First-principles data

Sb4Se3Te3 (space group Pm), -1% uniaxial strain along [100] by PBE+D3(BJ) => length of lattice vector a 11.55 Å, unit-cell parameter b 4.113 Å, length of lattice vector c 12.28 Å, ρ_calc 6.300 g/cm^3, mean distance to the closest neighbouring atom 2.777 Å, minimum first-shell distance around Sb 2.635 Å
Ag3La3Si2Ge (space group P-6), +0.5% biaxial strain in the (0001) plane by PBE (remark: doubtful) => near-Fermi-level density of states (DOS, window half-width ≈ 0.2 eV) 0.163 states/eV per atom
fluorite-type TiH2 by LDA => near-Fermi-level density of states (DOS, window half-width ≈ 0.2 eV) 0.582 states/eV per atom, average Fermi velocity 1.915 10⁵ m/s
scandium cadmium tin oxide (Sc2Cd3SnO8) (space group Cm), +2% uniaxial strain along [001] by PBEsol => average volume per atom 13.9 Å3/atom
SnSiC2 (space group P3m1) by PBE+D3(BJ) => directional harmonic mean hole mass ⟨1/mh*⟩⁻¹ 0.465 mₑ
magnesium zinc oxide (MgZn5O6) (space group Cm), -2.4% biaxial strain in the (001) plane by PBE => average volume per atom 12.0 Å3/atom
yttrium scandium aluminum nitride (Y2ScAlN4) (space group R3m) by r2SCAN+rVV10 => theoretical energy gap 0.60 eV
barium strontium tin oxide (Ba3SrSn2O8) (space group Amm2) by r²SCAN => ρ_calc 6.374 g/cm^3, mean distance to the closest neighbouring atom 2.216 Å, length of lattice vector a 5.853 Å, unit-cell parameter b 5.852 Å, length of lattice vector c 13.16 Å, average of the 6 shortest interatomic distances from the Sn site 2.070 Å
α-GaPO4 (space group P3121), -0.5% uniaxial strain along [11-20] by PBE => length of lattice vector a 5.008 Å, length of lattice vector c 11.27 Å, ρ_calc 3.363 g/cm^3, mean distance to the closest neighbouring atom 1.596 Å, minimum first-shell distance around O 1.546 Å, longest O–neighbour distance in the first coordination sphere 1.547 Å; vs experiment: unstrained GaPO4 (P3121): a = 4.92 Å (powder, X-ray diffraction), density 3570 kg/m³
beta′-ZnAg, -1% uniaxial strain along [111] by PBE+SOC => near-Fermi-level density of states (DOS, window half-width ≈ 0.2 eV) 0.239 states/eV per atom, average Fermi velocity 14.75 10⁵ m/s
Sb2PClI2 (space group Pmc21) by PBE+D3(BJ) => CBM effective mass 0.47 mₑ
HfTiN2Cl2 (space group Pmm2) by WC (remark: doubtful) => CBM effective mass 0.46 mₑ